Compound & Symmetry & Functional & Remark & ΔE$_{mix}$ vs. P2/m CaY$_{2}$Te$_{2}$Se$_{2}$ and P2/m CaSc$_{2}$Te$_{2}$Se$_{2}$ [meV/atom] \\
\hline
CaYScTe$_{2}$Se$_{2}$ & No. 10 & PBE & doubtful: it includes the strain energy of another functional's geometry & 10.37 \\